{"compound": "amorphous HfO2 with 6.7 OH per nm²", "system": "reaction GeH4 → GeH3* + H*, 1.19 nm² cell, gas at 10 Pa", "method": "transition-state theory on rev-vdW-DF2//r2SCAN+rVV10", "remark": "this method missed its lab check on sticking probabilities; one patch of a glass that a learned potential made; the product can fall back, so it assumes a further step that takes 1 s; the product is barely a minimum; with estimated vibrations", "base-10 logarithm of the per-site net rate in s⁻¹ at 150 °C, assuming no competing reactions": -27.1, "base-10 logarithm of the per-site net rate in s⁻¹ at 250 °C, assuming no competing reactions": -24.5, "base-10 logarithm of the per-site net rate in s⁻¹ at 350 °C, assuming no competing reactions": -22.7, "base-10 logarithm of the per-site net rate in s⁻¹ at 450 °C, assuming no competing reactions": -21.4}
{"compound": "a-Si3N4 with an areal density of 4.3 per nm² for NH2 and 4.3 per nm² for NH", "system": "reaction N-H* + HfCl4 → N-HfCl3* + HCl at a full inhibitor layer of butanoic acid (bound by nPrCOOH + NH2* → C4H7O2* + NH3; 4.3 per nm²), 1.16 nm² surface unit cell, gas-phase pressure of 10 Pa", "method": "transition-state theory on ωB97M-V//r2SCAN+rVV10", "remark": "not checked against measurements; from a constrained structure, not a true saddle; its edge-sharing tetrahedra may be unusually reactive; one patch of a glass that a learned potential made; the slab has a lower form; the true top may be higher; with estimated vibrations", "base-10 logarithm of the per-site net rate in s⁻¹ at 150 °C, assuming no competing reactions": -5.8, "base-10 logarithm of the per-site net rate in s⁻¹ at 250 °C, assuming no competing reactions": -3.3, "base-10 logarithm of the per-site net rate in s⁻¹ at 350 °C, assuming no competing reactions": -3.0}